First-principles data

Within SevenNet-l3i5 (machine-learned potential), a neutral vacancy on the strontium sublattice (next to 3 Ba and 9 Sr) in BaSr4 (R-3m, rhombohedral) (Sr-rich limit, 35-atom supercell) is found to have an energy of formation of 0.2 eV.

Within PBE, β-N4Sn3(0001) (8.7 Å thin film) is found to have an E_vac − EF of 5.7 eV.